First-principles data

the gas-phase dissociative ionization e⁻ + CoF2Cl → CoFCl + F⁺ + 2 e⁻ by PBE0-D3(BJ)//ωB97X-D3(BJ) (remark: not checked against measurements) → reaction threshold energy from thermochemistry at 0 K 20.43 eV
a-HfO2 slab with 6.7 surface OH per nm², 1-hexyne adsorbed, surface cell area 1.19 nm² by r2SCAN+rVV10 (remark: one patch of a glass that a learned potential made) → difference in cell dipole moment, after minus before adsorption (positive if its positive end points outward) 0.01 e Å, zero-point correction to the adsorption energy, ΔE_ZPE 0.02 eV, entropy change on adsorption (harmonic approximation, 250 °C, 1 bar) -171 J/(mol K)